Simulation summary

Task: estimate the DD-RSH-CAM, as a correction to r2SCAN result for the (112) surface of Zn2SiS4 [I-4] (remark: about 1.1 eV less on a face of like energy).
Answer: DD-RSH-CAM ionization potential of the most stable surface 7.90 eV and E_vac − E_CBM (DD-RSH-CAM) 3.44 eV